formula  space group  theory  formation enthalpy [eV per atom]
NbTiHfC3  No. 107  r2SCAN meta-GGA  -0.95